DFT results

PBE+U gives orthorhombic MnV2P2O10 (space group Fdd2, orthorhombic) a net moment of 0.47 μB per atom.